VBi2Na3Se6 [No. 12] / r2SCAN+rVV10 / quadrupole coupling size (V): 9.02 MHz / highest NQR line (V): 1.93 MHz
AgPdLaSr [No. 38] / r2SCAN meta-GGA / quadrupole coupling size (La): 25.4 MHz / highest NQR line (La): 5.32 MHz / field gradient Vzz (Pd): 7.28 ×10²¹ V/m² / field gradient's asymmetry (Pd): 0.86 / quadrupole coupling size (Pd): 116 MHz / highest NQR line (Pd): 31.4 MHz
ZrRuAl [Cmcm] / r2SCAN meta-GGA / quadrupole coupling size (Ru): 35.3 MHz / highest NQR line (Ru): 9.95 MHz / field gradient Vzz (Al): 3.76 ×10²¹ V/m² / field gradient's asymmetry (Al): 0.37 / quadrupole coupling size (Al): 13.3 MHz / highest NQR line (Al): 3.90 MHz
Nb5TiSb2 [No. 115] / r2SCAN meta-GGA / quadrupole coupling size (Sb): 14.7 MHz / highest NQR line (Sb): 4.38 MHz